DFT results

| compound | case | theory | remark | log10(net TOF / s⁻¹) at 250 °C, without competing reactions | log10(net TOF / s⁻¹) at 400 °C, without competing reactions | log10(net TOF / s⁻¹) at 550 °C, without competing reactions |
|---|---|---|---|---|---|---|
| amorphous SiO2 with 4.1 OH per 100 Å² of surface | reaction [C5H9O2]* + MoO2Cl2 → Cl* + [C5H9O2]MoO2Cl at a full inhibitor layer of pivalic acid (bound by tBuCOOH + OH* → C5H9O2* + H2O; 2.8 per nm²), at a gas pressure of 10 Pa, in a 1.45 nm² simulation cell | transition-state theory on optB88-vdW//r2SCAN+rVV10 | not checked against measurements; one patch of a glass that a learned potential made; the slab has a lower form; with estimated vibrations | -11.2 | -8.9 | -7.3 |